DFT results

Calculations on iron dioxide (FeO2) (space group Ima2, No. 46) with r²SCAN+U yield a calculated band gap of 0.6 eV. Calculations on V2NiPtSi2 (space group Pmn21, No. 31) with DFT-r2SCAN yield a largest atomic moment of 1.73 μB, a magnetisation of 0.00 T, a size of the spin polarisation at Fermi level of 11 % and a lead of parallel spins over the best other order of -115 meV per magnetic atom. Calculations on Mg2MnSnO6 (space group R-3, No. 148) with r²SCAN+U+rVV10 yield a calculated band gap of 2.5 eV. With r²SCAN+U, we obtain for YV2O5 (space group P21/c) a calculated band gap of 1.1 eV. With r²SCAN+rVV10, we obtain for AgTlGe2As4 (space group I-4, No. 82) a magnetic moment of 0.0 μB/atom. With DFT-r2SCAN, we obtain for WCo6Si (space group P-6m2, No. 187) a formation energy of 0.1 eV/atom. With r²SCAN+rVV10, we obtain for Cu2VS2 (space group P63/mmc, No. 194) a magnetic moment of 0.0 μB/atom. Calculations on magnesium heptaboride (MgB7) (space group Imma, No. 74) with DFT-r2SCAN yield a shear modulus of 195 GPa and a Young's modulus of 435 GPa. Calculations on BeGa2Te2 (space group I41/amd) with r²SCAN+rVV10 yield a volume of 26 Å³/atom. Calculations on MgCoGe (space group P4/nmm, No. 129) with DFT-r2SCAN yield a shear modulus of 57 GPa and a Young's modulus of 141 GPa. Calculations on the (1 1 -1) surface plane of MgB10H8 (space group C2/c, No. 15) with DFT-r2SCAN (remark: may be polar) yield a surface energy of 0.5 J/m2. Calculations on PrY3H6 (space group R-3m, No. 166) with r²SCANh yield a volume of 14 Å³/atom.